r2SCAN run on W at the Σ27 (115) symmetric tilt grain boundary (tilt axis [1-10]) in fcc Cu, substituting on the most open Cu site, one solute atom per 1.00 nm² (remark: this method missed its lab check) finished: segregation energy from substitutional solution in bulk copper (negative when the solute is bound) = -0.42 eV
r2SCAN run on Bi at the coincidence interface of Cu(111) with N-terminated wurtzite AlN(000-1), substituting on the most compressed Cu site, one solute atom per 0.72 nm², matched at 13:9 surface cells, rotated by 13.9°, AlN strained by -2.2% and -2.2% (remark: not checked against measurements; an idealized interface, with no sites tried inside the AlN; the cell's two interfaces act on each other across the thin layer; may depend strongly on the coverage) finished: segregation energy from substitutional solution in bulk copper (negative when the solute is bound) = -1.68 eV
r2SCAN run on Os segregant at the coincidence interface between Cu(111) and β-Si₃N₄(0001), substituting on the most compressed Cu site, one solute atom per 0.50 nm², matched at 9:1 surface cells, rotated by 0°, Si3N4 strained by -0.3% and -0.3% (remark: not checked against measurements; an idealized interface, with no sites tried inside the Si3N4) finished: segregation energy from substitutional solution in bulk copper (negative when the solute is bound) = -0.05 eV
r2SCAN run on interfacial W in the Cu(111)/Ti-TiN(111) coincidence interface (Ti-terminated TiN), substituting on the most open Cu site, one solute atom per 0.66 nm², matched at 4:3 surface cells, rotated by 30°, TiN strained by -2.4% and -2.4% (remark: not checked against measurements; an idealized interface, with no sites tried inside the TiN) finished: segregation energy from substitutional solution in bulk copper (negative when the solute is bound) = -0.94 eV
r2SCAN run on ruthenium at the coincidence-lattice interface between the (111) face of Cu and the (0001) face of Ti, most stable interstitial site that displaces no host atom, one solute atom per 0.66 nm², matched at 4:3 surface cells, rotated by 30°, Ti strained by -0.6% and -0.6% (remark: not checked against measurements; an idealized interface, with no sites tried inside the Ti) finished: segregation energy from substitutional solution in bulk copper (negative when the solute is bound) = 0.44 eV